According to LAK, C4HfMoTi2 [#10] (uniaxially strained by +3.6% along [001]) has a density of states within about 0.2 eV of the Fermi level of 0.372 states/eV per atom.
At the DFT-PBEsol level, Al2Co2Ti3 [#12] ((001) biaxial strain, ε∥ = +1.5%, ε⊥ = 0) shows a density of states within about 0.2 eV of the Fermi level of 0.927 states/eV per atom, an energy relative to the unstrained cell of 6.482 meV/atom and a mean in-plane stress, positive in tension of 4.742 GPa.
At the rev-vdW-DF2 level, a 2D sheet of HfSe5TeTi2 (at the lattice parameters of HfZr2Se5Te) (remark: doubtful) shows a density of states within about 0.2 eV of the Fermi level of 0.190 states/eV per atom.
According to DFT-PBEsol, Al2NiRh [#123] (at p = 4.5 GPa) has a density of states within about 0.2 eV of the Fermi level of 0.414 states/eV per atom and a mean Fermi velocity of 4.804 10⁵ m/s.
According to DFT-PBEsol, Co6Fe [#166] ((0001) in-plane biaxial strain of +1.5%) has a density of states within about 0.2 eV of the Fermi level of 1.109 states/eV per atom, a spin polarisation near the Fermi level of -65.56 %, a largest spin moment on one atom of 2.412 μB, an energy relative to the unstrained cell of 6.437 meV/atom and a mean in-plane stress, positive in tension of 6.453 GPa.
According to DFT-PBEsol, Mo2NbW [#10] has a density of states within about 0.2 eV of the Fermi level of 0.457 states/eV per atom, a mean Fermi velocity of 7.576 10⁵ m/s, a Drude plasma energy (mean over directions) of 7.383 eV and a resistivity times mean free path, ρλ (mean over directions) of 8.390 10⁻¹⁶ Ω m².
According to DFT-PBE, ZrCu [R-3m] has a density of states within about 0.2 eV of the Fermi level of 1.144 states/eV per atom and a mean Fermi velocity of 3.712 10⁵ m/s.
At the revTPSS level, BaCa3O [#221] shows a density of states within about 0.2 eV of the Fermi level of 0.659 states/eV per atom.